We ran vdW-DF-C09 on BiVS<sub>2</sub>Se<sub>2</sub> (Pm) (remark: doubtful: it includes the strain energy of another functional's geometry) and found that its formation energy is -0.6 eV/atom.